tetragonal NaNdO<sub>2</sub> (#141) | r²SCAN | mass-specific isochoric heat capacity at 298 K 0.433 kJ/(kg K)
V3O7 (Pmmn) | r2SCAN+U+rVV10 | mass-specific isochoric heat capacity at 298 K 0.665 kJ/(kg K)
Cd3BeO4 (Pmn21) | r²SCAN | mass-specific isochoric heat capacity at 298 K 0.378 kJ/(kg K)
monoclinic Rb<sub>6</sub>IBr<sub>5</sub> (#12) | r2SCAN+rVV10 | mass-specific isochoric heat capacity at 298 K 0.285 kJ/(kg K)
tetragonal Na<sub>2</sub>HgO<sub>2</sub> (#139) | r²SCAN | mass-specific isochoric heat capacity at 298 K 0.388 kJ/(kg K)
monoclinic ZnGe(PO<sub>4</sub>)<sub>2</sub> (#12) | r²SCAN | mass-specific isochoric heat capacity at 298 K 0.581 kJ/(kg K)
hexagonal NaHg<sub>2</sub>O<sub>2</sub>I (#180) | r²SCAN | mass-specific isochoric heat capacity at 298 K 0.228 kJ/(kg K)
monoclinic LiBaBO<sub>3</sub> (#14) | r²SCAN | mass-specific isochoric heat capacity at 298 K 0.507 kJ/(kg K)